{"formula": "CuAl", "sg": "C2/m", "case": "Ni atom occupying an Al lattice site, Al 4i site having Cu as its 1NN at 2.50 Å, cell setting with β = 125°", "xc": "DFT-PBEsol", "remark": "not checked against measurements", "formation energy relative to the most stable Ni site in the extreme Cu-rich limit, where a native defect has zero formation energy [eV]": 1.56, "formation energy relative to the most stable Ni site in the extreme Al-rich limit, where a native defect has zero formation energy [eV]": 2.49, "defect formation energy relative to the lowest-energy Ni site, with chemical potentials halfway between their extremes [eV]": 2.03}
{"formula": "rhodium aluminide", "sg": "Pm-3m", "case": "Ni atom occupying an Al lattice site", "xc": "DFT-PBEsol", "remark": "not checked against measurements; it's magnetic in only some functionals", "formation energy relative to the most stable Ni site in the extreme Rh-rich limit, where a native defect has zero formation energy [eV]": 0.00, "formation energy relative to the most stable Ni site in the extreme Al-rich limit, where a native defect has zero formation energy [eV]": 2.09, "defect formation energy relative to the lowest-energy Ni site, with chemical potentials halfway between their extremes [eV]": 0.25}
{"formula": "niobium trialuminide", "sg": "I4/mmm", "case": "Ni atom occupying an Al lattice site, Al 2b site, D0_22 structure", "xc": "DFT-PBEsol", "remark": "not checked against measurements; it's magnetic in only some functionals", "formation energy relative to the most stable Ni site in the extreme Al-rich limit, where a native defect has zero formation energy [eV]": 2.35, "formation energy relative to the most stable Ni site in the extreme Nb-rich limit, where a native defect has zero formation energy [eV]": 0.62, "defect formation energy relative to the lowest-energy Ni site, with chemical potentials halfway between their extremes [eV]": 0.62}
{"formula": "copper dialuminide", "sg": "I4/mcm", "case": "Ni atom occupying an Al lattice site", "xc": "DFT-PBEsol", "remark": "not checked against measurements", "formation energy relative to the most stable Ni site in the extreme Cu-rich limit, where a native defect has zero formation energy [eV]": 0.66, "formation energy relative to the most stable Ni site in the extreme Al-rich limit, where a native defect has zero formation energy [eV]": 2.00, "defect formation energy relative to the lowest-energy Ni site, with chemical potentials halfway between their extremes [eV]": 1.33}
{"formula": "rhodium silicide", "sg": "Pnma", "case": "Ni atom occupying a Rh lattice site", "xc": "DFT-r2SCAN", "remark": "not checked against measurements", "formation energy relative to the most stable Ni site in the extreme Rh-rich limit, where a native defect has zero formation energy [eV]": 1.50, "formation energy relative to the most stable Ni site in the extreme Si-rich limit, where a native defect has zero formation energy [eV]": 0.00, "defect formation energy relative to the lowest-energy Ni site, with chemical potentials halfway between their extremes [eV]": 0.00}
{"formula": "cobalt monosilicide", "sg": "P213", "case": "Ni atom occupying a Si lattice site", "xc": "RPBE", "remark": "not checked against measurements; it's magnetic in only some functionals", "formation energy relative to the most stable Ni site in the extreme Co-rich limit, where a native defect has zero formation energy [eV]": 0.00, "formation energy relative to the most stable Ni site in the extreme Si-rich limit, where a native defect has zero formation energy [eV]": 3.08, "defect formation energy relative to the lowest-energy Ni site, with chemical potentials halfway between their extremes [eV]": 1.35}
{"formula": "Al3Sc", "sg": "Pm-3m", "case": "off-center Ni on Sc's site", "xc": "DFT-PBEsol", "remark": "not checked against measurements", "formation energy relative to the most stable Ni site in the extreme Al-rich limit, where a native defect has zero formation energy [eV]": 0.00, "formation energy relative to the most stable Ni site in the extreme Sc-rich limit, where a native defect has zero formation energy [eV]": 3.00, "defect formation energy relative to the lowest-energy Ni site, with chemical potentials halfway between their extremes [eV]": 1.31}
{"formula": "Ru2Al3", "sg": "I4/mmm", "case": "Ni atom occupying a Ru lattice site", "xc": "DFT-r2SCAN", "remark": "not checked against measurements", "formation energy relative to the most stable Ni site in the extreme Ru-rich limit, where a native defect has zero formation energy [eV]": 0.76, "formation energy relative to the most stable Ni site in the extreme Al-rich limit, where a native defect has zero formation energy [eV]": 0.00, "defect formation energy relative to the lowest-energy Ni site, with chemical potentials halfway between their extremes [eV]": 0.00}